Computed values

AlSb (aluminum antimonide) (F-43m), Lomer dislocation, Burgers vector 1/2⟨110⟩, line along ⟨110⟩, glide plane (001), core structure: 5/7 ring, dipole array with cores 22 Å apart
functional: r2SCAN meta-GGA
remark: not checked against measurements; the crystal between the cell's cores is strongly sheared
shortest Al-Sb bond (at the Sb core): 2.58 Å
longest Al-Sb bond (at the Sb core): 2.88 Å
Sb-Sb bond length (at the Sb core): 2.87 Å